Formula	Space group	Method	Computed VBM–CBM gap [eV]
C14H16S4	P-1	HSE	3.08
NaAgTiBr6	P312	r2SCAN+rVV10	0.95